{"formula": "amorphous InGaZnO_x (In/Ga/Zn molar ratio 1/4/1)", "case": "Ga atom (bonded to 5 O at 1.87 to 2.11 Å), defect-free, quenched sample 2", "xc": "r²SCAN with semicore states", "remark": "such values missed their lab check; a learned potential made the glass", "⁷¹Ga QCC (C_Q) [MHz]": -15.7}
{"formula": "bare W(110)", "case": "(diethylamino)trimethylsilane adsorbed, 1.13 nm² cell", "xc": "rev-vdW-DF2//r²SCAN+rVV10", "remark": "this method missed its lab check on desorption", "adsorption energy of the intact molecule, negative when bound [eV]": -0.91}
{"formula": "gaseous CdMe⁻", "case": "singlet, anion of: methylcadmium", "xc": "ωB97X-D3(BJ)", "d(Cd–C) [Å]": 2.348}
{"formula": "gaseous HfCp2(NMe2)2", "xc": "PBE0-D3(BJ)", "dipole moment [D]": 0.82, "HOMO level [eV]": -5.22, "calculated E_LUMO − E_HOMO [eV]": 4.89, "zero point energy [kJ mol⁻¹]": 874.0, "S°_298 [J/(mol K)]": 576, "ω of the strongest IR band (harmonic) [cm^-1]": 2948}
{"formula": "gaseous BCl3(PMe3)", "case": "name: trichloro(trimethylphosphine)boron", "xc": "ωB97M-V//ωB97X-D3(BJ)", "remark": "not checked against measurements; the ion is at best metastable; a dipole-bound anion wouldn't show in this basis", "adiabatic EA (anion relaxes to weakly associated fragments) [eV]": -0.58}
{"formula": "dissociative electron attachment to gas-phase WF₂Cl yielding Cl⁻ and WF₂", "xc": "PBE0-D3(BJ)//ωB97X-D3(BJ)", "remark": "not checked against measurements; a ground state's spin is unsure", "thermodynamic threshold energy at 0 K [eV]": 0.70}
{"formula": "Ru substituted at the Ta position in non-crystalline TaB₂", "case": "mean over sites", "xc": "DFT-r2SCAN", "remark": "not checked against measurements; a learned potential made the glass", "E_f of the substitutional defect relative to bulk Ru and bulk Ta [eV]": 1.33}
{"formula": "single Hf atom on free-standing graphene with a C monovacancy whose 3 edge atoms are substituted by N", "case": "where it lands, in a periodic sheet of 71 atoms", "xc": "r²SCAN+rVV10", "adatom-side work function [eV]": 3.95}
{"formula": "bond scission of adsorbed CHCHCCH that gives CHCCHC* and H* on copper (111)", "xc": "r²SCAN+rVV10//rev-vdW-DF2", "remark": "not checked against measurements", "ΔE_rxn (species adsorbed separately) [eV]": 0.95}
{"formula": "Ir(C₂H₄) adsorbed on Si-terminated IrSi(011) (axes b < a < c)", "xc": "RPBE//rev-vdW-DF2", "remark": "the same calculation in rev-vdW-DF2 missed its lab check", "E_form (ref. Ir(s), CH₄(g), H₂(g)) [eV]": 2.24}
{"formula": "reaction of CH₃C(O)OOH with SiH(GeH₃)₃ in water to give CH₃COOH and SiH(GeH₃)₂(OGeH₃)", "case": "undissociated molecules at 1 mol/L in pure water, no explicit solvent", "xc": "DLPNO-CCSD(T)/CBS//B3LYP-D4 plus ωB97M-V/SMD solvation", "remark": "checked against only a few measurements", "Gibbs free energy change for the reaction at 25 °C [kJ mol⁻¹]": -415.1}
{"formula": "otherwise H-covered AlN(0001)-2×2 with N adatoms", "case": "reaction NH2* + H* → NH3(g) (recombinative desorption) at an adatom and the nearest rest atom (N-H and Al-NH2), 1.00 nm² cell", "xc": "HSE06-D3(BJ)//r²SCAN+rVV10", "remark": "r2SCAN+rVV10 missed its lab check on barriers", "energy barrier [eV]": 2.10, "back-reaction barrier from the surface-bound products [eV]": 0.20, "overall Ea (max. rise from any state to a later state, incl. desorption) [eV]": 3.71}
{"formula": "Al(C₂H₅)₃F* -> Al(C₂H₅)₃* + F* on γ-TiAl(110) with Al termination", "xc": "optB88-vdW//rev-vdW-DF2", "remark": "the same calculation in rev-vdW-DF2 missed its lab check; the surface itself rearranges; DFT didn't follow the whole path", "intrinsic activation energy of the surface step, from the adsorbed reactant [eV]": 0.92}
{"formula": "crystalline HfF₄", "sg": "C2/c", "case": "etch reaction HfF4(s) + 3 CH3SH(g) → HfF(SCH3)3(g) + 3 HF(g)", "xc": "r²SCAN+rVV10", "energy of the overall reaction per atom removed [eV]": 5.44}
{"formula": "silicon (Si)", "sg": "Fd-3m", "case": "cleavage through a sheet of Ti on Si sites in the (111) plane, 1.95 Ti per nm² or 1 per 4 primitive cells of the plane, neutral cell, cut between atomic planes 2.36 Å apart", "xc": "PBEsol on rescaled r²SCAN geometries", "remark": "not checked against measurements; may be of another magnetic state; may depend on the slab's thickness; less certain, as the guest may lift the face's reconstruction", "relaxed ΔW_sep per Ti atom (bulk-to-surface E_seg, negative if embrittling) [eV]": -2.24, "change in relaxed work of separation ΔW_sep/W_sep,0 relative to the pure crystal [%]": -24.8, "relaxed work of separation W_sep (both surfaces combined) [J m⁻²]": 2.13}
{"formula": "gaseous TeO2Cl⁺", "case": "singlet, rearranged, cation of: chlorodioxotellurium", "xc": "ωB97X-D3(BJ)", "Te Hirshfeld charge [e]": 1.12, "least positive Hirshfeld charge at a single O center [e]": -0.19, "highest q_Hirshfeld among the O atoms [e]": -0.13, "Cl Hirshfeld charge [e]": 0.20}
{"formula": "wurtzite-type ZnO(0001) capacitor with N-terminated TaN(111) electrodes at zero bias", "case": "8 cation planes thick, rock-salt TaN strained to fit the film, abrupt single-domain model", "xc": "r²SCAN+rVV10", "remark": "the same calculation in HSE06 missed its lab check; an electrode reconstructed; sensitive to the k-mesh; carriers spilled into the film in r2SCAN+rVV10, so barriers and fields reflect a pinned band edge, not the interface", "n-type Schottky barrier with polarisation pointing away from the interface [eV]": -0.94, "n-type SBH (polarization into the interface) [eV]": -0.23, "φBp at the interface where P points from the electrode into the film [eV]": 2.13, "hole Schottky barrier height with polarization pointing toward the interface [eV]": 1.42}
{"formula": "substitutional Al_Hf in a W(110)/m-HfO₂(010)/W(110) stack with 5.6 excess O atoms per nm²", "case": "3.0 Å from the electrode's outer plane at interface 1, in the monoclinic HfO2, at a site bonded to 6 O, 9.4×10¹³ per cm²", "xc": "LAK", "remark": "one site in one model", "number of electrons donated to the metal gate by the defect, Bader partitioning": -0.45, "Bader charge on Al [e]": 2.60}
{"formula": "gaseous CH2FI", "case": "name: fluoroiodomethane", "xc": "binary-encounter-Bethe (BEB) theory on Hartree-Fock orbitals with an ωB97M-V threshold", "remark": "not checked against measurements", "maximum total ionisation cross section by electron impact [Å²]": 8.29, "peak position of the electron-impact ionization cross section [eV]": 68}
{"formula": "second intermediate in the aqueous cleavage of the Si-O bond of SiH3-OH by HF2⁻", "case": "3 further explicit waters, etchant at 1 mol/L, associative path; at this point: adduct", "xc": "ωB97M-V/SMD//B3LYP-D4", "Si–O(leaving group) Wiberg bond index": 0.33, "IAO-derived charge of the silicon center [e]": 1.06, "intrinsic atomic orbital (IAO) charge of the departing oxygen [e]": -0.75, "Wiberg bond order of the new Si–F bond": 0.47}
{"formula": "amorphous InGaZnO_x (In/Ga/Zn molar ratio 5/1/3)", "case": "In atom (bonded to 6 O; to 5 O without the defect; 2.45 Å from the defect) at interstitial H (charge -1; as a hydroxyl; nearest metals Ga at 2.4 Å, In at 2.4 Å, In at 2.7 Å, Ga at 2.9 Å and In at 2.9 Å)", "xc": "DFT-r2SCAN", "remark": "such values missed their lab check, which had only other elements; a learned potential made the glass; the structure isn't a minimum in HSE06; metals trap two of the electrons, and in HSE06 such forms are almost never as stable as charge +1; includes a lasting rearrangement of the glass", "¹¹⁵In C_Q [MHz]": -129, "η (EFG)": 0.74}
{"formula": "SiH₂OH(ads) → SiHOH(ads) + H(ads) on Si-terminated tetragonal MoSi₂(112)", "xc": "optB88-vdW//rev-vdW-DF2", "remark": "the same calculation in rev-vdW-DF2 missed its lab check; the barrier may be too low, as DFT didn't follow the whole path", "intrinsic activation energy of the surface step, from the adsorbed reactant [eV]": 0.70}
{"formula": "Mn-doped, O-deficient tetragonal Hf₀.₅Zr₀.₅O₂ (P42/nmc) with Mn on 3.12% of cation sites and compensating vacancies on 1.56% of O sites", "case": "stress-free, one quasi-random Zr16Hf15MnO63 cell", "xc": "DFT (LDA)", "remark": "not checked against measurements", "orientationally averaged ε∞": 5.43}
{"formula": "the gas-phase dissociation PdCp(allyl)⁻ (rearranged) → PdCp⁻ (rearranged) + allyl", "xc": "ωB97M-V//ωB97X-D3(BJ)", "remark": "not checked against measurements", "ΔE_diss(0 K) [eV]": 2.07}